We ran TASK on r2SCAN geometries on CdTe (F-43m) with Cu on 6.25% of the Cd sites (9.0×10²⁰ cm⁻³) (periodic array of neutral dopants, at the undoped r2SCAN+rVV10 lattice, no spin-orbit coupling) (remark: not checked against measurements) and found that its Fermi level below the valence band edge (undoped host with as many holes in jellium) is 0.198 eV.
We ran LAK on r2SCAN geometries on crystalline AlAs (F-43m) containing 6.25 Mg_Al impurities per hundred Al sites (1.4×10²¹ cm⁻³) (regularly spaced neutral dopants, constrained to the pristine r2SCAN cell, no SO coupling) (remark: not checked against measurements) and found that its Fermi level below the valence band edge (undoped host with as many holes in rigid bands) is 0.231 eV and its density of states at the Fermi level (undoped host with as many holes in rigid bands) is 8.9e+21 per eV per cm³.
When beryllium-doped AlAs (F-43m) with a dopant concentration of 3.4×10²⁰ atoms/cm³ (1.56% of the aluminum replaced) (regularly spaced neutral dopants, constrained to the pristine r2SCAN cell, no SO coupling) is calculated with LAK on r2SCAN geometries (remark: not checked against measurements), the Fermi level below the valence band edge is 0.091 eV and the Fermi level below the conduction band edge is 2.236 eV.
We ran LAK on r2SCAN geometries on CdTe (F-43m) with Li on 6.25% of the Cd sites (9.0×10²⁰ cm⁻³) (periodic array of neutral dopants, at the undoped r2SCAN+rVV10 lattice, no spin-orbit coupling) (remark: not checked against measurements) and found that its Fermi level below the valence band edge (undoped host with as many holes in rigid bands) is 0.197 eV and its density of states at the Fermi level (undoped host with as many holes in rigid bands) is 7.2e+21 per eV per cm³.
We ran HSE06 on r2SCAN geometries on crystalline AlAs (F-43m) containing 6.25 Zn_Al impurities per hundred Al sites (1.4×10²¹ cm⁻³) (regularly spaced neutral dopants, constrained to the pristine r2SCAN cell, no SO coupling) (remark: not checked against measurements) and found that its Fermi level below the valence band edge (undoped host with as many holes in rigid bands) is 0.238 eV and its density of states at the Fermi level (undoped host with as many holes in rigid bands) is 8.6e+21 per eV per cm³.
We ran TASK on r2SCAN geometries on nitrogen-doped CdTe (F-43m) with a dopant concentration of 2.3×10²⁰ atoms/cm³ (1.56% of the tellurium replaced) (neutral dopant repeated periodically, cell clamped at the dopant-free r2SCAN+rVV10 lattice, SO coupling ignored) (remark: not checked against measurements) and found that its Fermi level below the valence band edge (undoped host with as many holes in jellium) is 0.081 eV.
When SiGe (F-43m) with Cd on 3.12% of the Ge sites (7.3×10²⁰ cm⁻³) (ordered alloy, periodic array of neutral dopants, at the undoped r2SCAN lattice, no spin-orbit coupling) is calculated with r2SCAN meta-GGA (remark: not checked against measurements), the Fermi level below the valence band edge (undoped host with as many holes in jellium) is 0.447 eV.
When InSb (F-43m) with Ge on 1.56% of the Sb sites (2.3×10²⁰ cm⁻³) (periodic array of neutral dopants, at the undoped r2SCAN+rVV10 lattice, no spin-orbit coupling) is calculated with TASK on r2SCAN geometries (remark: not checked against measurements), the Fermi level below the valence band edge (undoped host with as many holes in jellium) is 0.134 eV.